First-principles data

formula, symmetry, theory, remark, "E_mix (ref. MgZn3SeTe3 and MgHg3SeTe3, both Pmm2) [meV per atom]"
HgMgSeTe3Zn2, "Pm, no. 6", LDA, doubtful: it includes the strain energy of another functional's geometry, 3.834